Simulation summary

[GGA-PBEsol] α-cristobalite SiO2(101) with 4.9 single silanols per nm², band of the Si-O stretch of OH bonded to Al and Si (one mode per cell) at the reacting site before the step Al-O-H* + Hf(NMe2)4 → Al-O-Hf(NMe2)3* + HNMe2 (earlier: AlMe3 monomer binds at O-H and loses Me as CH4, then H2O replaces the grafted group's Me with OH, releasing CH4 (twice)), 1.6 nm² cell (remark: not checked against measurements; less sure, as it couples to atoms that were held): per-cell infrared absorption intensity for light polarized normal to the surface = 17 km/mol